Within DFT (LDA), TiTaGe₂Si₂ [No. 22] is found to have a near-Fermi-level density of states (DOS, window half-width ≈ 0.4 eV) of 0.314 states/eV per atom.

Within LAK, TaNbB4 [Immm] is found to have a near-Fermi-level density of states (DOS, window half-width ≈ 0.4 eV) of 0.307 states/eV per atom.

Within RPBE, B2 IrAl [No. 221] (remark: doubtful) is found to have a near-Fermi-level density of states (DOS, window half-width ≈ 0.4 eV) of 0.254 states/eV per atom.

Within LAK, ruthenium monosilicide [No. 166] is found to have a near-Fermi-level density of states (DOS, window half-width ≈ 0.4 eV) of 0.124 states/eV per atom.

Within DFT (PBEsol), a neutral Ag vacancy in SrAg2Ge2 [I4/mmm] (25-atom cell) is found to have a near-Fermi-level density of states (DOS, window half-width ≈ 0.4 eV) of 0.363 states/eV per atom.

A neutral Ge vacancy defect (v_{Ge}) in ordered Pt₂Ge₀.₅Si₀.₅ [No. 12] (calculated in a cell of 24 atoms) was studied in DFT (PBE), where its near-Fermi-level density of states (DOS, window half-width ≈ 0.4 eV) equals 0.327 states/eV per atom.

zirconium ditelluride [No. 164] (with +1.5% equibiaxial strain applied parallel to (0001)) was studied in PBE+D3(BJ), where its near-Fermi-level density of states (DOS, window half-width ≈ 0.4 eV) equals 0.329 states/eV per atom.

Within DFT (PBEsol), Mg on the Sc site (Mg_{Sc}) in C15 ScFe₂ (1-in-8 replacement) is found to have a near-Fermi-level density of states (DOS, window half-width ≈ 0.4 eV) of 0.868 states/eV per atom, a DOS spin polarization near EF of 1.14 %, a cell spin magnetic moment of 20.53 Bohr magnetons and a maximum local spin moment of 1.593 Bohr magnetons.

Within rev-vdW-DF2, ordered Hf₀.₅Zr₀.₅N [No. 2] is found to have a near-Fermi-level density of states (DOS, window half-width ≈ 0.4 eV) of 0.320 states/eV per atom.

A neutral W vacancy defect (v_{W}) in TaWO₄ [No. 65] (calculated in a cell of 24 atoms) was studied in LAK, where its near-Fermi-level density of states (DOS, window half-width ≈ 0.4 eV) equals 0.257 states/eV per atom.

Within WC, a neutral Te vacancy defect (v_{Te}) in cubic germanium telluride [No. 225] (calculated in a cell of 32 atoms) (remark: doubtful) is found to have a near-Fermi-level density of states (DOS, window half-width ≈ 0.4 eV) of 0.226 states/eV per atom.

PdAu₂ [No. 139] was studied in DFT (PBE), where its near-Fermi-level density of states (DOS, window half-width ≈ 0.4 eV) equals 0.432 states/eV per atom.

Within WC, ZrHfCN [No. 119] is found to have a near-Fermi-level density of states (DOS, window half-width ≈ 0.4 eV) of 0.224 states/eV per atom.

Within DFT (r2SCAN), C on the N site (C_{N}) (next to 5 Hf and 1 Zr) in ordered Hf₀.₇₅Zr₀.₂₅N [No. 139] (12.5% C doping) is found to have a near-Fermi-level density of states (DOS, window half-width ≈ 0.4 eV) of 0.270 states/eV per atom.

Sb on the Sn site (Sb_{Sn}) in AuSn₄ [No. 15] (1-in-24 replacement) was studied in DFT (PBEsol), where its near-Fermi-level density of states (DOS, window half-width ≈ 0.4 eV) equals 0.417 states/eV per atom.

Within DFT (PBEsol), AgAl₆ [No. 12] (remark: doubtful) is found to have a near-Fermi-level density of states (DOS, window half-width ≈ 0.4 eV) of 0.370 states/eV per atom.

Within DFT (PBE), YAg₃AuIn [No. 160] is found to have a near-Fermi-level density of states (DOS, window half-width ≈ 0.4 eV) of 0.149 states/eV per atom.

Within vdW-DF2, a neutral Ge vacancy defect (v_{Ge}) (site 3 of 5) in ordered Sn₀.₁Si₀.₄Ge₀.₅ [No. 8] (calculated in a cell of 30 atoms) is found to have a near-Fermi-level density of states (DOS, window half-width ≈ 0.4 eV) of 0.202 states/eV per atom.

A neutral Si-on-W antisite in VWGe2Si2 [Amm2] (36-atom cell) was studied in DFT (PBE), where its near-Fermi-level density of states (DOS, window half-width ≈ 0.4 eV) equals 0.353 states/eV per atom.

Within DFT (PBE), Si6C5Ge [P1] is found to have a near-Fermi-level density of states (DOS, window half-width ≈ 0.4 eV) of 0.080 states/eV per atom.

Within r²SCAN+D3(BJ), I substituting for Se (site 6 of 7) in Ta2W2Se7Te [P1] (1 in 14) is found to have a near-Fermi-level density of states (DOS, window half-width ≈ 0.4 eV) of 0.350 states/eV per atom.

Ta substituting for Nb (site 1 of 6) in Nb2CN [P3m1] (16.7% Ta) was studied in DFT (r2SCAN), where its near-Fermi-level density of states (DOS, window half-width ≈ 0.4 eV) equals 0.378 states/eV per atom.

Within AM05, Mo on the Zr site (Mo_{Zr}) in ordered Hf₀.₅Zr₀.₅C [No. 166] (biaxially strained by +1% in the (0001) plane ({111} in cubic notation), substituted fraction 1/8) is found to have a near-Fermi-level density of states (DOS, window half-width ≈ 0.4 eV) of 0.215 states/eV per atom.

Within rSCAN, indium arsenide [No. 166] (with +0.8% equibiaxial strain applied parallel to (111)) is found to have a near-Fermi-level density of states (DOS, window half-width ≈ 0.4 eV) of 0.496 states/eV per atom.